SrBa$_2$Ge$_6$ (space group Immm), lanthanum dopant on a strontium site, site fraction 1/4; GGA-PBEsol; electronic density of states near the Fermi level (within about 0.4 eV) 0.296 states/eV per atom
Pt$_2$Rh$_3$Cr (space group Cm); GGA-PBEsol; electronic density of states near the Fermi level (within about 0.4 eV) 1.308 states/eV per atom
VTa$_3$Hf$_2$C$_6$ (space group P3m1), neutral tantalum vacancy defect (site 2 of 3), 48-atom simulation cell; r2SCAN meta-GGA; electronic density of states near the Fermi level (within about 0.4 eV) 0.260 states/eV per atom
CoIr (space group I4$_1$/amd), neutral iridium-on-cobalt antisite defect, 36-atom simulation cell; BEEF-vdW; electronic density of states near the Fermi level (within about 0.4 eV) 1.240 states/eV per atom; near-E$_F$ spin polarization -14.39 %; total spin moment m$_s$ of the cell 16.26 Bohr magnetons; highest spin magnetic moment among all atomic sites 1.163 Bohr magnetons
Zr$_5$Sb$_3$As (space group P6$_3$/mcm), bismuth dopant on an antimony site, site fraction 1/12; mBEEF; electronic density of states near the Fermi level (within about 0.4 eV) 0.521 states/eV per atom
Mo$_{13}$Ti$_3$ (space group Amm2); r²SCAN+D3(BJ)-ATM; electronic density of states near the Fermi level (within about 0.4 eV) 0.600 states/eV per atom
BiZnPd$_6$ (space group P4/mmm), neutral bismuth vacancy defect, 32-atom simulation cell; GGA-PBEsol; electronic density of states near the Fermi level (within about 0.4 eV) 0.814 states/eV per atom
Ba3LaO4 (space group C2/m); r2SCAN meta-GGA; electronic density of states near the Fermi level (within about 0.4 eV) 0.236 states/eV per atom